Simulation summary

r2SCAN predicts that MgHg3S4 (space group P3m1) has a wavenumber of the lowest-lying optical phonon at the Brillouin zone centre (negative if imaginary) of 20.51 1/cm.
HSE06 predicts that Nb₂W₃ (space group R3̄m) has a wavenumber of the lowest-lying optical phonon at the Brillouin zone centre (negative if imaginary) of 160.6 1/cm.
HSE06 gives V₃Te₄ (space group P6₃/m) a wavenumber of the lowest-lying optical phonon at the Brillouin zone centre (negative if imaginary) of 49.54 1/cm.
PBEsol predicts that CsLiZrF₆ (space group P312) has a wavenumber of the lowest-lying optical phonon at the Brillouin zone centre (negative if imaginary) of 46.67 1/cm, a mean electronic dielectric constant ε∞ of 2.072, a n∞ (orientational average) of 1.440 and an extraordinary minus ordinary refractive index of -0.002.